DFT results

PBEsol predicts that tetragonal BaPtZnAl$_{2}$ (I4mm) has a bulk resistivity at room temperature of 36 uOhm cm.
r2SCAN gives tetragonal Ru$_{5}$TiSi$_{4}$ (P4/mmm) a bulk resistivity at room temperature of 12 uOhm cm.
PBEsol predicts that tetragonal BaCaZn (I4mm) has a bulk resistivity at room temperature of 43 uOhm cm.
r2SCAN predicts that tetragonal Ca$_{4}$GeAs (P4/mmm) has a bulk resistivity at room temperature of 62 uOhm cm.
PBEsol gives hexagonal Mg$_{3}$Y$_{3}$Zn$_{2}$Al (P-62m) a bulk resistivity at room temperature of 50 uOhm cm.
PBEsol predicts that tetragonal YZn$_{3}$Al$_{4}$ (P4/mmm) has a bulk resistivity at room temperature of 12 uOhm cm.
PBEsol predicts that orthorhombic Zr$_{3}$CN$_{2}$ (Immm) has a bulk resistivity at room temperature of 12 uOhm cm.
PBEsol gives tetragonal Ca$_{2}$LaLu (P4mm) (remark: doubtful) a bulk resistivity at room temperature of 106 uOhm cm.
r2SCAN predicts that cubic ordered Mg$_{0.5}$Zn$_{0.5}$Ag (Fm-3m) has a bulk resistivity at room temperature of 5 uOhm cm.
PBEsol predicts that tetragonal La$_{3}$Zn$_{2}$ (I4/mmm) has a bulk resistivity at room temperature of 82 uOhm cm.
PBEsol gives orthorhombic Ca$_{3}$Pd$_{2}$ (Immm) a bulk resistivity at room temperature of 16 uOhm cm.
PBEsol gives B19 VPt a bulk resistivity at room temperature of 19 uOhm cm.